a single F-for-O substitution in an amorphous oxide with cation composition In:Ga:Zn = 3:2:1 (O site, original bond lengths Ga–O 1.91 Å, In–O 2.17 and 2.21 Å, Zn–O 2.24 Å, E_F at the CBM, referenced to ½F2 and ½O2) was studied in DD-PBE0 (remark: a learned potential made the glass; not checked against measurements; one site in one model; includes a lasting rearrangement of the glass), where its formation energy (charge +1) equals -0.87 eV.
a monolayer of In2SSe2 adopting the α-In2Se3 structure, layer sequence Se–In–Se–In–S from top to bottom (the polar form is the one with its fourfold metal below, in a form with sixfold metals and the middle anion off-centre, on its own relaxed lattice) was studied in LDA (remark: not checked against measurements), where its energy relative to the polar form equals -80.75 meV per 5-atom cell.
Within PBEsol on HSE06 geometries, gold on a lattice site in carbon [Fd-3m] (charge -2, spin 1/2, about Cs symmetry, nucleus: C with 4 C at 1.52 to 1.55 Å, 5.36 Å from the atom with the most spin) is found to have an isotropic ¹³C hyperfine coupling a of 17.1 MHz, an axial ¹³C hyperfine coupling b (A∥ = a + 2b) of 1.21 MHz and a net spin on the atom (in its Voronoi cell) of 0.010 electrons.
Within rev-vdW-DF2, the reaction NiCp(NO)* → Ni(cyclo[CCHCHCHCH])(NO)* + H* on Ni/Si-terminated NiSi(111) precovered with 5.2 Cl per nm² (1.16 nm² cell) (remark: this method missed its lab check on clean surfaces' barriers; the layer rearranges into a higher form than its reference, and a lower one may exist; the barrier may be too high, as the path starts above the reactants' lowest state; the search may have missed a lower arrangement of the layer) is found to have an activation barrier from the adsorbed reactant of 2.43 eV.
Within HSE06, interstitial argon in tetragonal barium metatitanate (remark: the perfect host is probably unstable at 0 K; a lower state may be missing; the carriers may be the host's own; the host's gap is unsure; the guest may have taken a host atom's site; this method missed its lab check) is found to have a transition level above valence band (+2/0) of 2.27 eV and a transition level below conduction band (+2/0) of 1.08 eV.
The removal of one surface atom as SiI3(g) on initially clean Si(111)-(2×2) adatom–rest-atom surface after adsorption of 11.7 I atoms per nm² (simulation cell with a 1.53 nm² cross-section parallel to the surface) was studied in RPBE//r2SCAN+rVV10 (remark: not checked against measurements; a rebuilt layer, which a real surface needn't reach; an upper bound), where its removal energy (at the easiest site found, with any ligands taken from the surface) equals -0.16 eV.
Within r2SCAN with half a core hole, an O atom (of a hydroxyl; neighbours Zn at 2.05 Å (which has 4 O), Zn at 2.06 Å (4 O), Zn at 2.09 Å (4 O); H at 1.005 Å; 1.0 Å from the defect) at interstitial H (charge +1; as a hydroxyl; nearest metals Zn at 2.3 Å, Zn at 2.4 Å, Zn at 2.8 Å, Zn at 2.9 Å and In at 2.9 Å) in amorphous In-Ga-Zn-O (In:Ga:Zn = 1:3:6) (spectral broadening 1 eV, measured ZnO peak used as the energy calibration standard) (remark: such values missed their lab check; a learned potential made the glass) is found to have an onset of the O K-edge absorption (where the cross-section reaches 0.25 Mb) of 533.60 eV, a centroid of the O K-edge absorption (over 528 to 548 eV) of 540.16 eV, a peak energy of the O K-edge absorption (1st of 3 peaks) of 537.0 eV, a peak energy of the O K-edge absorption (2nd of 3 peaks) of 540.2 eV and a peak energy of the O K-edge absorption (3rd of 3 peaks) of 545.7 eV.
Within HSE06, a manganese-on-gallium substitution in gallium monoarsenide (charge -1, spin 5/2, about Td symmetry, nucleus: As with 4 Ga at 2.44 to 2.45 Å, 6.2 Å from the atom with the most spin, mean of 12 alike) (remark: the isotropic part lacks core polarization; in a test radical the isotropic part was over 25% off the all-electron value) is found to have a principal ⁷⁵As hyperfine value (smallest in size) of 3.20 MHz, a principal ⁷⁵As hyperfine value (middle in size) of 3.28 MHz and a principal ⁷⁵As hyperfine value (largest in size) of 4.45 MHz.
Within PBEsol, the sulfur–vacancy pair (S_Ge–V_Ge) in germanium (at the measured lattice, charge -2, C3v symmetry, atom: the defect's S, with 3 Ge as neighbours) is found to have a single-atom (Einstein) wavenumber (stiffest axis, with all other atoms held, 64-site cell, one k-point) of 229 cm-1.
An O atom (bonded to 5 Zn; 3.06 Å from the defect) at interstitial H (charge -1; as H on metal; nearest metals Zn at 1.7 Å, Zn at 1.7 Å, Zn at 2.6 Å, Zn at 2.7 Å and Zn at 2.9 Å) in amorphous In-Zn oxide (In:Zn = 1:2) was studied in r²SCAN (remark: such values missed their lab check; a learned potential made the glass; usually not the lowest form at this charge; includes a lasting rearrangement of the glass), where its quadrupole coupling C_Q of ¹⁷O equals 1.96 MHz and its field-gradient asymmetry η equals 0.23.
A gold-on-titanium substitution in rutile titanium(IV) oxide [P42/mnm] (spin magnetic moments of 0 and 1 μB in charge states -1 and -2, respectively) was studied in DD-r2SCAN (remark: depends on the cell's size; a lower state was found), where its mass-weighted displacement ΔQ between the charge states (-1/-2) equals 1.80 amu^½ Å and its largest displacement of an atom between the charge states (-1/-2) equals 0.14 Å.
The reaction Si-Si + CH3OH → Si-OCH3 + H-Si of one molecule with one Si-Si bond in hydrogenated amorphous silicon carbide (a-SiC:H, 42 at.% H, Si40C44H60 cell) (representative site, bond length 2.47 Å, first shell of attacked Si: 3 C + 1 Si, first shell of leaving Si: 3 C + 1 Si at 94°, 119°, 126° to the bond) was studied in PBE0-D3(BJ) on r2SCAN+rVV10 geometries (remark: the glass is a bond-switching model), where its calculated gap of the cell at Γ (before the molecule comes) equals 4.67 eV, its calculated gap of the cell at Γ (with the molecule beside it, before it reacts) equals 4.72 eV, its calculated gap of the cell at Γ (at the transition state) equals 4.72 eV and its calculated gap of the cell at Γ (in the product) equals 4.76 eV.
an O vacancy near the monoclinic-HfO2(001)/amorphous-SiO2 interface (1.5 Å into the monoclinic HfO2 from interface 1, at a site bonded to 3 Hf, Fermi level at the VBM of monoclinic HfO2, against O2 molecules) was studied in r²SCAN (remark: one site in one model; a lower state of another sort isn't counted; not checked against measurements), where its formation energy (charge +2) equals 1.26 eV.
Within PBEsol on r2SCAN geometries, In substituted at the Ru position in non-crystalline Ru80P20 (averaged over sites) (remark: the same calculation in r2SCAN missed its lab check; a learned potential made the glass; some hops end in hardly any well; only 2 sites gave a value; sites were chosen for an easy hop of the host's atom) is found to have an activation energy of the vacancy hop relative to Ru's own (barrier difference less binding) of -1.10 eV.
A boron–vacancy defect pair (B_Al–V_Al) in aluminium nitride (charge -1, spin 1, about C1 symmetry, nucleus: Al with 4 N at 1.87 to 1.93 Å, 3.02 Å from the atom with the most spin) was studied in r2SCAN on HSE06 geometries (remark: the isotropic part lacks core polarization), where its isotropic ²⁷Al hyperfine coupling a equals -13.7 MHz and its axial ²⁷Al hyperfine coupling b (A∥ = a + 2b) equals 0.38 MHz.
Within LDA, perovskite SrZrO3 with 1 Ga for Zr and 1 F for O in 8 formula units (lowest arrangement found, stress-free, space group P1, pseudocubic axes a ≤ b ≤ c) (remark: the same calculation in r2SCAN+rVV10 missed its lab check; the cell is polar, so this may be a frozen ferroelectric's response) is found to have a soft-mode frequency along a of 228 cm-1, a soft-mode frequency along b of 211 cm-1, a soft-mode frequency along c of 198 cm-1, a soft-mode share of the ionic permittivity along a of 0.10, a soft-mode share of the ionic permittivity along b of 0.09 and a soft-mode share of the ionic permittivity along c of 0.07.